1. wurtzite AlN, Mn_Al, charge -1, spin 5/2, about C3v symmetry, nucleus: Al with 4 N at 1.84 to 1.91 Å, 3.12 Å from the atom with the most spin, mean of 6 alike: DD-PBE0 on HSE06 geometries (remark: the isotropic part lacks core polarization) ²⁷Al isotropic hyperfine coupling constant 2.80 MHz, ²⁷Al anisotropic hyperfine constant b (A∥ = a + 2b) 0.60 MHz
2. corundum (Al2O3), Ca_Al-V_Al complex, charge -3, spin 1/2, about C1 symmetry, nucleus: Al with 6 O at 1.79 to 1.99 Å, 1.79 Å from the atom with the most spin: r²SCAN on HSE06 geometries (remark: the isotropic part lacks core polarization) ²⁷Al isotropic hyperfine coupling constant -18.8 MHz, ²⁷Al anisotropic hyperfine constant b (A∥ = a + 2b) 1.30 MHz